Calculated properties

- a shorted capacitor of polar (Pca21) Hf0.5Zr0.5O2 (001) between RuAl(110) electrodes, 8 cation planes thick, ordered alloy, CsCl-type RuAl strained to fit the film, abrupt single-domain model, polarization counted from cubic fluorite, with 1/2 O removed for each outermost cation at its top interface, polarized away from the top interface, at the interface that the polarization points away from: r2SCAN+rVV10 (remark: not checked against measurements) areal density of contacts between zirconium in the film and ruthenium in the electrode 7.6 per nm², shortest distance from a film zirconium atom to an electrode ruthenium atom 2.56 angstrom, average Zr–Ru contact length (Zr in the film, Ru in the electrode) 3.23 angstrom, areal density of contacts between hafnium in the film and ruthenium in the electrode 6.3 per nm², shortest distance from a film hafnium atom to an electrode ruthenium atom 2.59 angstrom, average Hf–Ru contact length (Hf in the film, Ru in the electrode) 3.13 angstrom